We ran r²SCAN+D3(BJ) on the point defect La(Ca) in Ti2CaSrO6 (I-42m, no. 121) (substituted fraction x = 1/4) (remark: doubtful) and found that its total magnetic moment per cell is 0.349 μB and its maximum local spin moment is 0.033 μB.
When the (001) face of YbTe (Fm-3m, no. 225) (9.3 Å thick film) is calculated with DFT (PBEsol), the workfunction is 3.0 eV.
When the (100) surface of GaAl5 (C2/m) (18.1 Å film) is calculated with PBE+rVV10L, the density of states within about 0.2 eV of the Fermi energy is 0.441 states/eV per atom.
When a neutral In vacancy (next to 3 P and 1 Sb) in In3P2Sb (P3m1) (under +2% of biaxial strain in the (0001) plane ({111} on the underlying cubic axes), 24-atom cell, from the pure elements) is calculated with r2SCAN meta-GGA (remark: doubtful: it includes the strain energy of another functional's geometry), the E_form is 2.8 eV.
We ran PBEsol+D3(BJ) on the (11-20) face of Cd2NF (R-3m, no. 166) (6.9 Å thick film) and found that its workfunction is 4.5 eV.
We ran HSEsol on H4MnO2Cl2 (C2/m, no. 12) (remark: not the ground state) and found that its net magnetic moment μ is 0.6 μ_B/atom.
We ran HSE06@PBE on the (010) face of Al2In3P4Sb (Cm, no. 8) (6.2 Å thick film) and found that its valence band maximum below the vacuum level is 5.7 eV.
We ran r2SCAN meta-GGA on the (10-10) face of SnIn (P6_3/mmc, no. 194) (15.9 Å thick film) and found that its density of states within about 0.2 eV of the Fermi energy is 0.497 states/eV per atom.